Calculated properties

According to PBEsol, Fr2WOCl5 [No. 107] has a D(E) averaged from about 0.4 eV below to about 0.4 eV above EF of 0.291 states/eV per atom.

According to LAK, TiVO4 [No. 119] has a D(E) averaged from about 0.4 eV below to about 0.4 eV above EF of 0.434 states/eV per atom, a DOS spin polarization near EF of 99.65 % and a highest spin moment of any atom of 1.055 Bohr magnetons.

At the r²SCAN level, Ta3Nb2CN4 [No. 156] shows a D(E) averaged from about 0.4 eV below to about 0.4 eV above EF of 0.301 states/eV per atom.

According to PBEsol, CoAuAgSn2 [P3m1] has a D(E) averaged from about 0.4 eV below to about 0.4 eV above EF of 0.454 states/eV per atom and a highest spin moment of any atom of 0.000 Bohr magnetons.

According to PBEsol, the point defect Lu_Ba (site 1 of 2) in 4H-BaCrO3 [No. 194] (1 in 8) (remark: not the ground state) has a D(E) averaged from about 0.4 eV below to about 0.4 eV above EF of 0.438 states/eV per atom, a DOS spin polarization near EF of 90.09 %, a total spin moment ms of the cell of 16.98 Bohr magnetons and a highest spin moment of any atom of 2.160 Bohr magnetons.

At the PBEsol level, the neutral point defect Ru_Mg in MgZrRuRh [No. 99] (32-atom cell) shows a D(E) averaged from about 0.4 eV below to about 0.4 eV above EF of 0.519 states/eV per atom.

At the TASK level, the neutral point defect B_i in Ba3Sr3AgZn2 [No. 157] (27-atom cell) shows a D(E) averaged from about 0.4 eV below to about 0.4 eV above EF of 0.953 states/eV per atom.

At the optB88-vdW level, Ta2Pd9Zn [No. 123] (remark: doubtful) shows a D(E) averaged from about 0.4 eV below to about 0.4 eV above EF of 0.507 states/eV per atom.